formula; symmetry; system; functional; result
K₃AuTe; #63; -; r2SCAN+rVV10; "average QTAIM charge of K 0.77 e; average QTAIM charge of Au -0.86 e; average QTAIM charge of Te -1.46 e"
ordered In₀.₅Al₀.₅Se; #2; -; r2SCAN+rVV10; average volume per atom 26.7 Å3/atom
C₂₂H₂₄O₁₆Sm₂; #2; -; r2SCAN+rVV10; "per-atom electron population of the occupied Sm(5d) states 1.1; centre of gravity of the occupied Sm 5d states with respect to the top of the valence band -3.79 eV; per-atom electron population of the occupied H(1s) states 0.6; centre of gravity of the occupied H 1s states with respect to the top of the valence band -5.29 eV; per-atom electron population of the occupied C(2p) states 2.6; centre of gravity of the occupied C 2p states with respect to the top of the valence band -4.42 eV"
HgPuV2O8; C2/m; -; r2SCAN+U; average volume per atom 16.9 Å3/atom
CuSnTe₂; #10; -; r2SCAN+rVV10; D(E_F) 0.27 per eV per atom
ordered Sn₀.₅Ge₀.₅Se; #26; Sn-119 Mossbauer data; r2SCAN+rVV10; "Sn IS vs. CaSnO₃ or SnO₂ 3.37 mm/s; Mössbauer quadrupole splitting of tin 0.91 mm/s; principal component of the electric field gradient at the tin site -10.7 ×10²¹ V/m²; EFG asymmetry parameter η at the Sn site 0.37"
RbBa₂NpO₅; #71; -; HSE06 hybrid DFT; calculated band gap 3.01 eV
Hf₂Zr₆Fe; #189; -; r2SCAN meta-GGA; resistivity × MFP, worst axis 48.3 ×10⁻¹⁶ Ω m²
K₅Li₂PrF₁₀; #62; -; r2SCAN meta-GGA; formation energy -3.34 eV/atom
Y6AuIn5; Cmmm; -; r2SCAN meta-GGA; "L* 80; color coordinate a* 2; b* (CIELAB color) 0.00; chroma C* 2"
K₃Tl₃SnO₈; #166; -; r2SCAN with spin–orbit coupling; "valence-band spin splitting Δ_v 0.00 meV; α (VB spin splitting) 0.00 eV Å; conduction-band spin splitting 0.00 meV; spin-splitting parameter α of the conduction band 0.00 eV Å"
Pu2C3-type La₂C₃; -; -; r2SCAN meta-GGA; "ε_2^inter(0.5 eV) 68; ε_2^inter(0.75 eV) 55; ε_2^inter(1 eV) 39; ε_2^inter(1.25 eV) 24; ε_2^inter(1.5 eV) 13; ε_2^inter(2 eV) 5.7"
MgUCl₆; #12; -; r2SCAN+rVV10; average volume per atom 26.5 Å3/atom
Ta₃Ir; #223; -; r2SCAN meta-GGA; formation energy -0.54 eV/atom
MgAu₁₀; #12; -; r2SCAN meta-GGA; resistivity × MFP, worst axis 12.4 ×10⁻¹⁶ Ω m²
Sc₁₁Ge₁₀; #139; -; r2SCAN meta-GGA; "per-atom electron population of the occupied Sc(3d) states 1.9; barycentre of the filled part of the Sc 3d band referenced to the Fermi energy -2.02 eV; per-atom electron population of the occupied Ge(4s) states 1.4; barycentre of the filled part of the Ge 4s band referenced to the Fermi energy -8.78 eV; per-atom electron population of the occupied Ge(4p) states 3.2; barycentre of the filled part of the Ge 4p band referenced to the Fermi energy -2.77 eV"
C₄H₆Cl₄N₂Te; #2; -; r2SCAN+rVV10; "C11 12.8 GPa; C12 7.1 GPa; C13 9.4 GPa; C22 17.5 GPa; C23 8.1 GPa; C33 19.5 GPa"
C₈H₂₀N₆NiS₂; #2; -; r2SCAN+rVV10; "avg. Bader vol. (Ni) 14.8 Å3; avg. Bader vol. (C) 8.3 Å3; avg. Bader vol. (N) 11.5 Å3; avg. Bader vol. (H) 6.0 Å3; avg. Bader vol. (S) 26.8 Å3"
CaLa₂CoO₆; #2; -; r2SCAN+U; "DOS effective mass m_d* of the conduction band 11 mₑ; effective density of states for electrons at room temperature 8.7e+20 cm⁻³; energy separation to the next conduction band of the same spin 0.00 eV; exchange splitting between the conduction band minima of the two spin channels 0.00 eV; hole effective mass m_h* 4.3 mₑ; density of states effective mass of holes 4.1 mₑ"
Cr4ZnGeC2; P-6m2; -; r2SCAN meta-GGA; "minimum chromium–carbon bond distance d_min 2.01 angstrom; minimum chromium–germanium bond distance d_min 2.65 angstrom; minimum chromium–zinc bond distance d_min 2.75 angstrom"
ScAgGa; #194; -; r2SCAN meta-GGA; "average QTAIM charge of Sc 1.54 e; average QTAIM charge of Ag -1.02 e; average QTAIM charge of Ga -0.51 e"
Y₃Sc₄; #71; -; r2SCAN meta-GGA; "per-atom electron population of the occupied Y(4d) states 2.3; barycentre of the filled part of the Y 4d band referenced to the Fermi energy -1.01 eV; per-atom electron population of the occupied Sc(3d) states 1.7; barycentre of the filled part of the Sc 3d band referenced to the Fermi energy -0.83 eV"
La₂Cu₇Al₁₂; #147; -; r2SCAN meta-GGA; "unscreened Drude ħω_p 4.05 eV; minimum unscreened ħω_p over polarizations 3.35 eV; lowest plasmon energy 14.51 eV; LSPR quality factor −ε′/ε″ (λ = 633 nm) 0.24; α_s (opaque sample) 33 %; daylight transmittance of a 10 nm film 15 %"
Sr₅Ca₂Sn₃N₂; #65; -; r2SCAN meta-GGA; "unsigned quadrupole coupling constant (QCC) of N 0.940 MHz; max. NQR freq. (N) 0.729 MHz"
C₁₃H₁₄Co; #7; -; r2SCAN+rVV10; "principal component of the electric field gradient at the cobalt site -12.9 ×10²¹ V/m²; EFG asymmetry parameter η at the Co site 0.71; unsigned quadrupole coupling constant (QCC) of Co 131 MHz; max. NQR freq. (Co) 26.6 MHz"
SrYRh₂In₄; #38; -; r2SCAN meta-GGA; "principal component of the electric field gradient at the strontium site 4.82 ×10²¹ V/m²; EFG asymmetry parameter η at the Sr site 0.73; unsigned quadrupole coupling constant (QCC) of Sr 35.5 MHz; max. NQR freq. (Sr) 5.66 MHz; principal component of the electric field gradient at the yttrium site 8.08 ×10²¹ V/m²; EFG asymmetry parameter η at the Y site 0.98"
Tl3Tm2YS6; C2/m; -; r2SCAN+rVV10; average volume per atom 25.2 Å3/atom
TlFeCl₃; #12; -; r2SCAN+U+rVV10; modulus of the Fe atomic spin moment with SO coupling 3.47 Bohr magnetons
NbON; #12; -; r2SCAN meta-GGA; splitting of the top two valence bands 0.14 eV
TlCr₃V₂S₈; #8; -; r2SCAN meta-GGA; "energy above the convex hull 0.0 meV per atom; atomization energy per atom 4.33 eV/atom; calculated density 4.60 g/cm3; spin-orbit-corrected formation energy per atom -1.066 eV/atom"
CaHg₃; #194; -; r2SCAN meta-GGA; "Ca 3d projected DOS at the Fermi level (states/eV per Ca atom) 0.53; Hg 5d projected DOS at the Fermi level (states/eV per Hg atom) 0.010"
La2SnSe5; Pbam; -; r2SCAN+rVV10; "avg. Bader vol. (La) 21.1 Å3; avg. Bader vol. (Sn) 17.5 Å3; avg. Bader vol. (Se) 28.9 Å3"